DFT (PBEsol) predicts that Sn_3 adsorbed on the (2×1) O/Mo(110) surface with 0.50 ML O in triply coordinated sites (lowest-energy structure found, unreacted with the surface) (remark: the same calculation in r2SCAN+rVV10 missed its lab check; the program warned about an electronic state) has a mean adsorption energy per atom relative to free atoms (positive = exothermic) of 3.70 eV.